Calculated properties

the reaction Ru(tmm)(CO)3(g) + 2 SiH3Cl(g) → RuSi(s) + SiCl2(g) + 2 C2H4(g) + 3 CO(g) + 2 H2(g), tmm: trimethylenemethane | rev-vdW-DF2 (remark: this method missed its lab check, putting depositions too far uphill) | electronic reaction energy: 2.61 eV | reaction free energy with each gas at 1 bar (200 °C): -0.99 eV | reaction free energy with each gas at 1 bar (300 °C): -1.69 eV | reaction free energy with each gas at 1 bar (400 °C): -2.39 eV
an isolated pair of neutral Li and Zr atoms, lowest electronic state found, head-on collision, by centre-of-mass energy | scalar-relativistic r²SCAN (remark: not checked against measurements) | distance of closest approach (at 1000 eV): 0.3106 Å | distance of closest approach (at 3000 eV): 0.1783 Å
α-quartz SiO2 (P3221), Pd on Si's site | DD-RSH-CAM | zero phonon line (hole capture at charge -2): 6.77 eV | relaxation energy (hole capture at charge -2): 1.47 eV | mean phonon energy (hole capture at charge -2): 90 meV | lower bound on the Huang Rhys factor (hole capture at charge -2): 16.3 | classical barrier to nonradiative capture (hole capture at charge -2): 4.77 eV | emission peak if radiative (hole capture at charge -2): 5.30 eV
amorphous InGaZnO4, Ga atom (bonded to 5 O; 3.02 Å from the defect) at an O vacancy holding two H (charge +2; as one H on metal and a hydroxyl; the missing O was bonded to 2 Ga and 1 Zn; nearest metals Ga at 1.8 Å, Ga at 1.9 Å, Zn at 2.5 Å, Zn at 3.9 Å and Ga at 3.9 Å) | DFT (r2SCAN) (remark: such values missed their lab check; a learned potential made the glass) | quadrupole coupling C_Q of ⁷¹Ga: 13.0 MHz | field-gradient asymmetry η: 0.65
brookite TiO2 with 1 Ca substituting for Ti and 1 O vacancy per 16 formula units, fully optimized lattice, most stable atomic arrangement found | DFT-LDA (remark: the same calculation in r2SCAN+rVV10 missed its lab check; the rutile cell can't hold a distortion that may lower it; these methods wrongly put other TiO2 phases below rutile; the brookite cell's phonons weren't tested) | energy relative to the rutile phase: -54.2 meV per formula unit
alpha-aluminum(III) oxide, H_i–Ge_Al pair, charge -2, C3 symmetry, local vibrational mode: the 2nd highest of 2, a bend or wag of H across its bonds to Ge and Al, 2-fold degenerate | HSE06 at r²SCAN's lattice | harmonic wavenumber: 1188 cm-1
OH-covered monoclinic HfO2(-111) (2.3 terminal OH nm⁻², 2.3 bridging OH nm⁻²), band of the O-H stretch of hydrogen-bonded OH bonded to two Hf (2 modes per cell) at the reacting site before the step OH* + EtSH → SEt* + H2O, lateral cell size 1.3 nm² | r²SCAN+rVV10 (remark: such values missed their lab check in r2SCAN+rVV10; rough for a hydrogen-bonded group) | anharmonic wavenumber (Morse estimate): 2811 cm-1
Mo (110), bare, reaction MoO2Cl2 → MoO2Cl* + Cl* at a full inhibitor layer of ethanethiol (bound by EtSH → C2H5S* + ½ H2; 5.9 per nm²), less one molecule per cell,, lateral cell area: 1.54 nm² | r²SCAN+rVV10 (remark: not checked against measurements; from a constrained structure, not a true saddle; the top may be a constrained point on the way into the layer) | transition-state energy (relative to the separated reactants): -1.24 eV
P21/c ZrO2 with 6.25% of the cations replaced by Er, charge-balanced by O vacancies at 1.56% site concentration, epitaxial constraint: polar phase (001), biaxial strain 0%, orientation of lowest energy for this phase, 1 SQS, Zr30Er2O63 | DFT (r2SCAN) (remark: not checked against measurements) | mean static permittivity (at fixed strain): 19.7 | static permittivity normal to the film (at fixed strain, with its long axis along the film's normal and its twofold axis in the film's plane): 16.8 | mean optical permittivity: 4.79 | lowest principal static permittivity (at fixed strain): 16.5 | middle principal static permittivity (at fixed strain): 21.0 | highest principal static permittivity (at fixed strain): 21.5
diamond cubic elemental silicon (Fd-3m), point defect Ta_i, charge 0, spin 1/2, about C3v symmetry, nucleus: Si with 4 Si at 2.35 to 2.36 Å, 6.09 Å from the atom with the most spin, mean of 6 alike | DD-PBE0 on HSE06 geometries (remark: sensitive to the k-mesh; the isotropic part lacks core polarization) | isotropic ²⁹Si hyperfine coupling a: -7.54 MHz | axial ²⁹Si hyperfine coupling b (A∥ = a + 2b): -0.53 MHz
dissociation of adsorbed SiH3SiH2SiH2 to adsorbed SiH2SiH2 and SiH3 on Si-terminated TiSi(210) (lattice constants b < c < a) | rev-vdW-DF2 (remark: this method missed its lab check; an adsorbate has partly split) | activation barrier from the adsorbed reactant: 0.57 eV
Si3N4 in the amorphous state, one H2 molecule, at the migration bottleneck of one glass model, inside a ring with 4 Si and 4 N members, centred 1.65 Å from the nearest atom before gas insertion, tightest contact 1.89 Å from guest H to host N | transition-state theory on r²SCAN+rVV10 (remark: not checked against measurements; a learned potential made the glass; for the intact gas, which may also react with the glass; uncertain by an order of magnitude or more; a real film may be far more permeable) | log10 of the permeability in mol/(m s Pa) (that cell's, dilute gas, 25 °C): -72.2 | log10 of the permeability in mol/(m s Pa) (that cell's, dilute gas, 200 °C): -50.7 | log10 of the permeability in mol/(m s Pa) (that cell's, dilute gas, 400 °C): -39.8 | log10 of the permeability in mol/(m s Pa) (that cell's, dilute gas, 900 °C): -28.8
stepped Ir(211) with one top-plane Ir atom replaced by Cu | RPBE on rescaled rev-vdW-DF2 geometries (remark: the same calculation in rev-vdW-DF2 missed its lab check on pure metals) | substitution energy (Cu taken from solid Cu, Ir returned to solid Ir): -0.44 eV | segregation energy (from the like site 4.6 Å deep, negative if this site is favored): -0.98 eV
TiN (titanium(III) nitride) (Fm-3m), kink in the [010]-oriented step on the (100) surface, unreconstructed, from the vicinal (21 -1 5) surface with kinks 10.5 Å apart and terraces 8.8 Å wide, the sort of kink that has 0.5 fewer N atoms than the crystal and its terraces would have | DFT (PBEsol) | lowering of the kink energy by relaxation: 120 meV | number of missing neighbours per kink (within 2.53 Å, beyond the straight step's): 1
CH2N adsorbed on Si-terminated tetragonal MoSi2(112) | rev-vdW-DF2 (remark: this method missed its lab check) | formation energy (against CH4(g), NH3(g) and H2(g)): 0.99 eV
bare Ru(0001), reaction Ru(EtCp)2 → C14H17Ru* + H* (by C-H scission; Ru(EtCp)2 = bis(ethylcyclopentadienyl)ruthenium) at a full inhibitor layer of (dimethylamino)trimethylsilane (bound by SiMe3(NMe2) → SiC5H14N* + ½ H2; 1.9 per nm²), less one molecule per cell,, 1.57 nm² cell | optB88-vdW//r²SCAN+rVV10 (remark: not checked against measurements) | reaction energy (from the separated reactants to the adsorbed products): -1.31 eV